Simulation summary

According to rev-vdW-DF2, the reaction Rh(CH2CHCH2)(CO)2* → Rh(CH2CHCH)(CO)2* + H* on Si-terminated MnP-type RhSi(011) (axes b < a < c) precovered with 20.2 Rh per nm² (1.58 nm² cell) (remark: this method missed its lab check on clean surfaces' barriers; the barrier may be too high, as the path starts above the reactants' lowest state) has an apparent activation barrier, referenced to the gas-phase reactant of -3.68 eV.
According to r²SCAN-D4/SMD//B3LYP-D4 with 12 explicit outer waters, the reaction [Sn(SO4)(H2O)3](aq) ⇌ [Sn(SO4)(OH)(H2O)2]⁻(aq) + H⁺(aq) (ligand, in any protonation state: sulfate) (remark: the same calculation in ωB97M-V/SMD missed its lab check; the method's mean absolute error on like measurements is 2.6 log units) has an acid dissociation constant (pKa) at 25 °C of 1.5.
According to rev-vdW-DF2, the band of the antisymmetric C-H stretch of CH2 bonded to C and Zn (mixed with the antisymmetric C-H stretch of CH3 bonded to C; one mode per cell) at the reacting site after the step O-SiMe3* + ZnEt2 → O-ZnEt* + SiMe3Et (earlier: SiMe3(NMe2) binds at O-H and loses NMe2 as HNMe2) on hydroxylated α-Al2O3(0001), with 15.3 bridging OH per nm² (1.4 nm² cell) (remark: such values missed their lab check in r2SCAN+rVV10; the product may have lower forms) has a harmonic wavenumber of 2977 cm-1.
At the RPBE level, F at the Ru(0001)/β-Si3N4(0001) coincidence interface (solute coverage 1 atom per 1.58 nm², 25:3 coincidence cell, 30° rotation, Si3N4 strained 2.6% and 2.6%) (remark: not checked against measurements; an idealized interface, with no sites tried inside the Si3N4) shows an impurity segregation energy from substitutional solution in bulk ruthenium, energetically most favourable site (negative if bound) of -4.03 eV.
According to r²SCAN+rVV10, a hydrogen adatom on iridium (100) has a nearest-neighbour distance to Ir at the saddle point for the most facile hop of 1.62 Å, an adatom height at the transition state of the easiest hop, relative to the clean surface's outermost atom of 1.47 Å, a q_Bader at the saddle point of the easiest hop of -0.08 e and an abs(ms) of the adatom from Hirshfeld partitioning, saddle point of the lowest-barrier hop of 0.00 μ_B.
At the HSE06 ΔSCF on r²SCAN+rVV10 geometries level, a C atom (bonded to 2 H, C and Zn, and to Hf of the surface) of intact adsorbed ZnEt2 on bare monoclinic-phase HfO2 (001) substrate (areal coverage of 0.95 per square nanometer) (remark: its lab check passed, but had no case like this; the surface is metastable, as it has a lower form) shows a C 1s core ionization energy (relative to the vacuum level of the surface with no adsorbate, calibrated using one experimental peak) of 289.40 eV.
At the HSE06 level, interstitial Cu (Cu_{i}) in silicon-I (charge 0, spin 1/2, about Td symmetry, nucleus: Si with 4 Si at 2.35 to 2.36 Å, 9.73 Å from the atom with the most spin, mean of 12 alike) (remark: probably depends on the cell's size; the isotropic part lacks core polarization) shows an isotropic ²⁹Si hyperfine parameter A_iso of -3.49 MHz and a ²⁹Si dipolar hyperfine coupling T (A∥ = a_iso + 2T) of -0.28 MHz.
At the HSE06 on r²SCAN geometries level, Ga-site Cu at an a-type TED in gallium(III) nitride (#186) (Burgers vector 1/3⟨11-20⟩, line along [0001], glide plane (1-100), core structure: 8 ring, one defect per 10.4 Å of line) (remark: not checked against measurements) shows a most stable charge state at the dislocation core with the Fermi level at mid-gap of -1 e, a ground-state charge of the defect in bulk material away from the dislocation, EF at the middle of the band gap of -1 e, a 0/-1 charge-state transition energy at the dislocation core, referenced to the bulk valence band edge of 1.27 eV, a -1/-2 charge-state transition energy at the dislocation core, referenced to the bulk valence band edge of 2.54 eV, a Fermi level above the bulk VBM at which the defect in the bulk changes between charge states +1 and 0 of 0.30 eV and a Fermi level above the bulk VBM at which the defect in the bulk changes between charge states 0 and -1 of 0.99 eV.
At the RPBE ΔSCF on r²SCAN+rVV10 geometries level, a C atom (bonded to H and 3 F) of intact adsorbed CHF3 on bare cubic TaN(100), distorted (coverage 0.65 per nm²) (remark: not checked against measurements; the thin slab distorts; the surface is metastable, as it has a lower form; the slab is probably too thin, so it may be 0.4 eV off) shows a vacuum-referenced C 1s BE shift (WF of the adsorbate-free surface added) from C coordinated to H and 3 F in CHF3 vapor of -2.89 eV.
According to r²SCAN+rVV10, a free-standing (0001) film of 7 cation layers cut from wurtzite (P63mc) GaN (2×2 cell, with 3 × (OH⁻ added on the positive face and H⁺ added on the negative face), doped with 1 Y for Ga per 35 Å² cell, dopants in the middle layers) (remark: not checked against measurements) has an average change in bond vectors upon doping, cation layer 1 counted from the polarization-positive face of 0.02 Å, an average change in bond vectors upon doping, cation layer 2 counted from the polarization-positive face of 0.04 Å, an average change in bond vectors upon doping, cation layer 3 counted from the polarization-positive face of 0.09 Å, an average change in bond vectors upon doping, cation layer 4 counted from the polarization-positive face of 0.13 Å, an average change in bond vectors upon doping, cation layer 5 counted from the polarization-positive face of 0.05 Å and an average change in bond vectors upon doping, cation layer 6 counted from the polarization-positive face of 0.01 Å.
According to ωB97M-V/SMD//B3LYP-D4, the intermediate in the aqueous oxidation of the Si-C bond of Si(OH)F2-CH3 (a cluster model of a low-k organosilicate) by H2O2 (3 further explicit waters, etchant at 1 mol/L, multistep oxidation; at this point: adduct) has a Wiberg bond order (WBO) of the silicon–carbon bond to the leaving group of 0.77, a central Si atomic charge (IAO) of 1.87 e and a q_IAO(leaving C) of -0.93 e.
According to r²SCAN, vanadium (V, which isn't a vacancy) on La's site in hexagonal La2O3 (P-3m1) (net spin 3 μB at charge -1 and 4 μB at charge -2, in a metastable form at charge -1) (remark: it has rearranged away from the named sites; the host also self-traps holes; such energies were too low in their lab check) has an Eem for hole capture at q = -2 (vertical, if radiative) of 2.82 eV.
According to RPBE, a Si dangling bond (backed by two Si and one Ge, a model of the Pb1 centre) near the interface of Si0.75Ge0.25(001)/SiO2 interface with Si0.75Ge0.25 pseudomorphically strained to Si (1.0 Å into the Si0.75Ge0.25 from interface 1, total charge 0, reaction: Si-Cl + H2O → Si-OH + HCl) (remark: one path at one site in one model; an end point may not be fully relaxed; not checked against measurements) has an energy of the initial state with respect to a lone neutral passivated site and a free H2O molecule of 0.14 eV, a transition-state energy relative to the isolated neutral passivated site and gas-phase H2O of 1.56 eV and a final-state energy minus the summed energies of the separate neutral passivated site and gas-phase H2O molecule of 0.85 eV.
According to optB88-vdW//rev-vdW-DF2, the reaction Ni(Me-amd)* → Ni* + Me-amd* on Si-terminated NiSi2(111) precovered with 5.2 CH3 per nm² (1.15 nm² cell, Me-amd: N,N'-dimethylacetamidinate) (remark: this method puts whole depositions too far uphill) has an energy change of the surface reaction, each species adsorbed on its own of 0.24 eV.
According to r²SCAN+rVV10, substoichiometric polar Pca2_1 ZrO2 with uncompensated oxygen vacancies occupying 1.56% of the O sublattice (in-plane lattice fixed to that of the (111)-oriented polar phase under -2% biaxial strain, own lowest-energy orientation, Zr32O63 supercell) has a mean net Bader charge of Zr of 2.65 e and a mean net Bader charge of O of -1.34 e.
According to DD-PBE0 on HSE06 geometries, a Hf–Ti defect pair (Hf_{Al}–Ti_{Al}) in wurtzite aluminum nitride (#186) (charge -1, spin 3/2, about C1 symmetry, nucleus: Al with 4 N at 1.82 to 1.91 Å, 3.18 Å from the atom with the most spin) (remark: the ground state is unsure; the isotropic part lacks core polarization) has an a_iso(²⁷Al) of 12.4 MHz and an axial part b of the aluminum-27 hyperfine interaction (A∥ = A_iso + 2b) of 0.73 MHz.